Computed values

| formula | space group | system | functional | remark | result |
|---|---|---|---|---|---|
| trigonal CsTiO6I (11-20) | No. 149 | d_slab = 7.8 Å | vdW-DF2 | doubtful: it includes the strain energy of another functional's geometry | surface energy γ 0.5 J/m² |
| cubic Sc2RuNi | No. 225 | point defect Mg_Sc, substituted fraction x = 1/16 | DFT-PBEsol | - | substitutional energy 1.0 eV |
| tetragonal Ag2CdSnSe4 | No. 121 | point defect Cl_Se, substituted fraction x = 1/20 | DFT (r2SCAN) | doubtful | substitutional energy -0.1 eV |
| cubic Co2AlSi (110) | No. 225 | d_slab = 5.9 Å | DFT (r2SCAN) | doubtful | electron work function 4.8 eV |